Q: What does DFT-r2SCAN give for the (010) surface of CdZnOS (space group Pca21)?
A: The ionization potential (IP) is 5.95 eV.

Task: estimate the r2SCAN+rVV10 result for Cd3InNS3 (space group Pmn2_1, No. 31).
Answer: computed energy band gap 1.03 eV

Task: estimate the r2SCAN+rVV10 with HSE06 band edges result for tetragonal SnO2(100) on SiO2(001) (P4_12_12).
Answer: valence band discontinuity ΔEv (positive if higher in SnO2) 0.0866 eV and conduction band discontinuity ΔEc (positive if higher in SnO2) -4.62 eV

Task: estimate the r2SCAN+rVV10 with HSE06 band edges result for orthorhombic NaMgF3(010) on orthorhombic BaCO3(101).
Answer: valence band discontinuity ΔEv (positive if higher in NaMgF3) -2.50 eV and conduction band discontinuity ΔEc (positive if higher in NaMgF3) 0.842 eV

Q: What does r2SCAN+rVV10 give for Pm-3m FeCo(110) on Pm-3m KTaO3(110)?
A: The shortest interatomic distance across the interface is 2.06 Å and the interface dipole is 1.02 eV.

Q: What does r2SCAN+rVV10 give for the tetragonal Mo2B(001)/hexagonal MoSe2(0001) interface?
A: The shortest interatomic distance across the interface is 2.52 Å and the interface dipole is 0.361 eV.

Q: What does DFT-r2SCAN give for Hf6IrSb2 (space group P-62m, No. 189)?
A: The heat of formation is -0.67 eV per atom.

Task: estimate the r2SCAN+rVV10 with HSE06 band edges result for cubic LiBr(100) on orthorhombic Bi2Al4O9(010).
Answer: valence band discontinuity ΔEv (positive if higher in LiBr) 0.763 eV and conduction band discontinuity ΔEc (positive if higher in LiBr) 3.04 eV

Q: What does DFT-r2SCAN give for Ir in contact with a-HfSiO4 (remark: a learned potential made the glass)?
A: The separated-electrode WF is 5.17 eV and the unrelaxed work of adhesion is 0.923 J m⁻².

Task: estimate the r2SCAN+rVV10 with HSE06 band edges result for rhombohedral YOF(0001) on monoclinic PbTi3O7(001).
Answer: valence band discontinuity ΔEv (positive if higher in YOF) -0.794 eV and conduction band discontinuity ΔEc (positive if higher in YOF) 2.58 eV

Task: estimate the r2SCAN+rVV10 with HSE06 band edges result for HfS2 on ZrSe2.
Answer: conduction band discontinuity ΔEc (positive if higher in HfS2) 0.0590 eV

Task: estimate the r2SCAN+rVV10 with HSE06 band edges result for orthorhombic MoO3(100) on rhombohedral GaGeTe(0001).
Answer: valence band discontinuity ΔEv (positive if higher in MoO3) -3.67 eV and conduction band discontinuity ΔEc (positive if higher in MoO3) -1.27 eV

Task: estimate the DFT-r2SCAN result for rock-salt HfC (space group Fm-3m).
Answer: volumetric mass density 12.66 g/cc, formation energy ΔEcp relative to the most competing phases -79 meV atom⁻¹, E_coh per atom 8.07 eV per atom and DOS at the Fermi level 0.12 per eV per atom
When it is measured, the density is 12.6 g/cm³ (NaCl type) and the cohesive energy is 8.05 eV per atom (cubic, atomization energy from thermochemical data at 298 K).

Q: What does DFT-r2SCAN give for the FeB-type YPt (101) surface?
A: The E_vac − EF is 2.69 eV.

Q: What does r2SCAN+rVV10 with HSE06 band edges give for HfO2(010) (Pbca) on 4H SiC(11-20)?
A: The valence band discontinuity ΔEv (positive if higher in HfO2) is -2.90 eV and the conduction band discontinuity ΔEc (positive if higher in HfO2) is -0.0363 eV.

Task: estimate the r2SCAN+rVV10 result for the W(110) (Im-3m)/tetragonal TaRu(101) interface.
Answer: ideal work of separation 6.18 J m⁻², shortest interatomic distance across the interface 2.72 Å and work function difference (W minus TaRu) 0.279 eV

Q: What does HSE06 with r2SCAN's spin-orbit shift give for a vertical ZrSe2/MoTe2 heterostructure of monolayers?
A: The computed band gap Eg of MoTe2 is 1.37 eV and the computed band gap Eg of ZrSe2 is 1.08 eV.

Q: What does r2SCAN+rVV10 give for the cubic KCl(100)/cubic Cu2O(111) interface, fit 2?
A: The ideal work of separation is 0.638 J m⁻², the shortest interatomic distance across the interface is 2.23 Å and the interface dipole is -2.19 eV.

Task: estimate the r2SCAN+rVV10 result for Pm-3m TiIr3(100) on Fm-3m CaS(100).
Answer: shortest interatomic distance across the interface 2.58 Å and interface dipole 2.57 eV

Task: estimate the DFT-PBEsol result for the CoNi (111) surface (space group Pmma, No. 51).
Answer: E_vac − EF 4.98 eV

Q: What does DFT-r2SCAN give for HfTaC2 (space group R-3m, No. 166)?
A: The energy liberated by reaction with solid Al is 0.12 eV per Al atom and the first-step mass gain due to Al uptake is 31.3 %.

Task: estimate the r2SCAN+rVV10 result for the monoclinic BiVO4(11-1)/hexagonal GaN(10-10) interface.
Answer: ideal work of separation 1.06 J m⁻², shortest interatomic distance across the interface 1.89 Å and interface dipole -0.534 eV

Task: estimate the r2SCAN+rVV10 with HSE06 band edges result for monolayer GeSe supported on TiS2 (remark: this method failed a lab check: a barrier's change between two contacts, against spectra).
Answer: Schottky barrier height for electrons 1.81 eV and Schottky barrier height for holes 0.0605 eV

Task: estimate the r2SCAN+rVV10 with HSE06 band edges result for Fm-3m NaF(100) on Fm-3m PbTe(100).
Answer: valence band discontinuity ΔEv (positive if higher in NaF) -4.53 eV and conduction band discontinuity ΔEc (positive if higher in NaF) 3.92 eV